Calculated properties

1. Pd<sub>2</sub>CaP<sub>2</sub> (I4/mmm): r2SCAN formation energy -0.93 eV/atom
2. Au3In (Pmmn): LAK (remark: doubtful: it includes the strain energy of another functional's geometry) formation energy -0.07 eV/atom
3. ordered InGa<sub>0.5</sub>Al<sub>0.5</sub>Se<sub>3</sub> (P-6m2): LDA formation energy -0.46 eV/atom
4. Ta<sub>3</sub>Al<sub>3</sub>As<sub>8</sub> (P-6): r²SCAN+rVV10 (remark: doubtful: it includes the strain energy of another functional's geometry) formation energy -0.03 eV/atom